Ta2PdSe6 (C2/m, no. 12), As_Se (site 3 of 3), on 1 of 30 sublattice sites; optB88-vdW (remark: doubtful: it includes the strain energy of another functional's geometry); substitution energy: 1.33 eV
ilmenite-type nickel(II) titanate, Pt_Ni, on 1 of 8 sublattice sites; DFT (PBEsol) (remark: not the ground state); substitution energy: 2.73 eV
TiAl3-type TaPd3, In_Pd (site 1 of 2), on 1 of 27 sublattice sites; hybrid DFT (HSE06); substitution energy: 0.76 eV
LaYAgAl (P4mm, no. 99), Pb_Al, on 1 of 8 sublattice sites; DFT (r2SCAN); substitution energy: -0.41 eV
orthorhombic calcium zirconate, C_O (3-fold site), on 1 of 24 sublattice sites; hybrid DFT (HSE06); substitution energy: 9.18 eV
InGaZnO4 (IGZO) (R3m, no. 160), Tl_Zn, on 1 of 4 sublattice sites; SOGGA; substitution energy: 2.52 eV
HgZn2S3 (R3m, no. 160), Mg_Zn (site 1 of 2), on 1 of 8 sublattice sites; MACE-MPA-0+D3(BJ) (machine-learned potential); substitution energy: -1.31 eV
Ga4Al2N3P3 (P2, no. 3), Si_P (next to 4 Ga), on 1 of 6 sublattice sites; hybrid DFT (HSE06) (remark: doubtful: it includes the strain energy of another functional's geometry); substitution energy: 2.38 eV
Au4Ag (I4/mmm, no. 139), Li_Ag, on 1 of 5 sublattice sites; DFT (r2SCAN); substitution energy: -0.99 eV
RbKBrI (P4/mmm, no. 123), Se_I, on 1 of 8 sublattice sites; DFT (PBEsol); substitution energy: 2.65 eV
wolframite-type scandium tantalate, Cd_Sc, on 1 of 4 sublattice sites; r2SCAN+D3(BJ)-ATM; substitution energy: 8.73 eV
IrIn3 (P42/mnm, no. 136), Ag_In (8-fold site), on 1 of 24 sublattice sites; vdW-DF-C09 (remark: doubtful: it includes the strain energy of another functional's geometry); substitution energy: 0.12 eV
LaCuO3 (R-3c, no. 167), Bi_Cu, on 1 of 8 sublattice sites; optB88-vdW (remark: doubtful: it includes the strain energy of another functional's geometry); substitution energy: 0.95 eV
BaAuZnIn (R3m), Ge substituting for In, 1 in 8; DFT (PBEsol); substitution energy: 0.08 eV
BeCu2SnSe4 (I-4, no. 82), Ga_Sn, on 1 of 4 sublattice sites; DFT (r2SCAN); substitution energy: -0.61 eV
VMo7 (R-3m, no. 166), Hf_V, on 1 of 4 sublattice sites; DFT (r2SCAN); substitution energy: 0.21 eV
HfPt2NiSi4 (Pm), Au substituting for Pt (9-fold site), 1 in 8; DFT (r2SCAN); substitution energy: 1.56 eV
TaNb2N3 (Imm2, no. 44), C_N (site 4 of 4), on 1 of 12 sublattice sites; hybrid DFT (HSE06) (remark: doubtful: it includes the strain energy of another functional's geometry); substitution energy: 1.86 eV
TaNbSi (Fmmm, no. 69), Zr_Ta, on 1 of 12 sublattice sites; hybrid DFT (HSE06); substitution energy: -0.08 eV
Ca2ScBiO6 (P21/c), Sb substituting for Bi, 1 in 4; hybrid DFT (HSE06) (remark: doubtful: it includes the strain energy of another functional's geometry); substitution energy: -2.87 eV
Mo2P3 (P-6m2), Se substituting for P (6-fold site), 1 in 21; MACE-MPA-0 (machine-learned potential); substitution energy: 1.46 eV
double perovskite Sr2LuBiO6, Y_Lu, on 1 of 4 sublattice sites; OFR2 (remark: doubtful: it includes the strain energy of another functional's geometry); substitution energy: -0.02 eV
CoNi3Ge2Si2 (Amm2), Pt substituting for Co, 1 in 4; N12; substitution energy: 0.14 eV
Cd2Zn2S3Te (R3m, no. 160), Se_Te, on 1 of 4 sublattice sites; DFT (LDA) (remark: doubtful: it includes the strain energy of another functional's geometry); substitution energy: -0.76 eV
La4Ga3Sn (Pmm2, no. 25), Cd_Ga (site 1 of 3), on 1 of 12 sublattice sites; DFT (PBEsol); substitution energy: 0.91 eV
Cd2SnO4 (Pbam), P substituting for O (5-fold site), 1 in 16; optB86b-vdW (remark: doubtful: it includes the strain energy of another functional's geometry); substitution energy: 4.93 eV
B20 CoSi (P213), Hf substituting for Co, 1 in 16; vdW-DF2; substitution energy: 2.20 eV
BaAu2SnS4 (I222, no. 23), P_S, on 1 of 16 sublattice sites; DFT (r2SCAN); substitution energy: 1.61 eV
Hf3Ta2S3Se7 (P3m1, no. 156), Sb_Se (site 4 of 7), on 1 of 21 sublattice sites; PET-OMAD-S (machine-learned potential) (remark: doubtful: it includes the strain energy of another functional's geometry); substitution energy: 2.31 eV
cubic Laves phase PuIr2, W_Pu, on 1 of 8 sublattice sites; DFT (LDA) (remark: doubtful: it includes the strain energy of another functional's geometry); substitution energy: 3.38 eV
Zn2GaNO2 (Cmc21), Ge substituting for Ga, 1 in 6; r2SCAN+rVV10; substitution energy: 1.50 eV
Ba2PdCuN (P4/mmm, no. 123), Cl_N, on 1 of 6 sublattice sites; DFT (PBEsol); substitution energy: -0.58 eV